First-principles data

r2SCAN predicts that a sheet of lead monoselenide (+1.2% biaxial strain in its plane) has an electron effective mass of 0.14 m_0. PW91 gives ordered Zr₀.₅Ti₀.₅Si (No. 31) an average DOS within approximately ±0.2 eV of the Fermi level of 0.307 states/eV per atom. LAK gives LaCa₂CP (No. 99) (-0.75% biaxial strain in the (001) plane) a computed minimum direct band gap of 0.920 eV. RPBE predicts that bcc elemental tantalum has a compression modulus of 196 GPa. When it is measured, the bulk modulus is 200 GPa (298 K, isothermal).